| Crystal | Space group | Case | Theory | Remark | Result |
|---|---|---|---|---|---|
| Ti6CN5 | No. 164 | point defect B_N (site 3 of 3), 1 in every 20 substituted | PBEsol | - | ΔE_sub 2.75 eV |
| Pd3Te2 (110) | No. 63 | slab thickness = 14.8 Å | r2SCAN+SOC | - | vacuum work function 4.73 eV |
| Hf3S4Se2 | - | vanadium on the Hf site in a sheet, 1 in every 12 substituted | r2SCAN | - | total spin magnetic moment of the cell 1 μ_B; largest on-site spin moment 1.088 μ_B |
| KGdPdO3 | No. 12 | neutral point defect Pd_i, supercell of 36 atoms | DSH | - | calculated largest energy gap near the Fermi level 2.197 eV; calculated HOMO-LUMO energy gap ΔEHL 2.197 eV; total spin magnetic moment of the cell 42 μ_B; largest on-site spin moment 6.988 μ_B |
| Ag3Sn (100) | No. 139 | slab thickness = 8.4 Å | MS0 | - | vacuum work function 4.33 eV |
| MgV4GaC2 (11-20) | No. 187 | slab thickness = 7.3 Å | HSEsol | doubtful: it includes the strain energy of another functional's geometry | E_surf 2.81 J/m² |
| Mg5S4Se | No. 139 | - | rSCAN | doubtful: it includes the strain energy of another functional's geometry | formation enthalpy -1.63 eV/atom |
| Sc2S | P63/mmc | (10-10) surface, 14.8 Å film | HSEsol | - | vacuum work function 2.82 eV |
| InPd4Sb3 | No. 44 | - | r2SCAN | - | formation enthalpy -0.48 eV/atom |
| Nb3In | Pm-3n | W substituting for Nb, 1 in 24 | BEEF-vdW | - | electronic DOS in a window of about ±0.4 eV centered on the Fermi energy 1.306 states/eV per atom |
| Hf4ZrS9Se | No. 156 | neutral point defect Hf_i, supercell of 60 atoms | r2SCAN+D3(BJ) | - | largest host-atom relaxation distance 0.101 angstrom |
| SnSi4C3Ge2 | No. 156 | point defect N_C (next to 1 Si), 1 in every 9 substituted | r2SCAN | - | ΔE_sub -0.22 eV |